DFT results

Formula  Case  Functional  Remark  ¹⁷O C_Q [MHz]  EFG tensor asymmetry
amorphous InGaZnO4 of low density (5.53 g/cm³)  O atom (neighbours Ga at 1.81 Å (which has 4 O), Ga at 1.86 Å (3 O), In at 2.14 Å (6 O); 3.06 Å from the defect) at an O vacancy (charge 0; the missing O was bonded to 1 Ga and 2 Zn; nearest metals Ga at 1.4 Å, Zn at 1.8 Å, Ga at 2.9 Å, Zn at 3.1 Å and Ga at 3.8 Å)  LAK on r2SCAN geometries  such values missed their lab check; a learned potential made the glass  4.77  0.57